First-principles data

| formula | system | method | remark | ¹⁷O quadrupolar coupling constant C_Q [MHz] | asymmetry η_Q of the quadrupole coupling tensor |
|---|---|---|---|---|---|
| low-density amorphous InGaZnO4 (5.24 g/cm³) | O atom (bonded to 2 In and 2 Zn at 1.94 to 2.17 Å), pristine, quenched model 3 | r2SCAN | such values missed their lab check; a learned potential made the glass | 1.84 | 0.71 |